Computed values

At the TM level, TiRu2Al5 [Cm] (remark: doubtful: it includes the strain energy of another functional's geometry) shows a heat of formation of -0.3 eV/atom.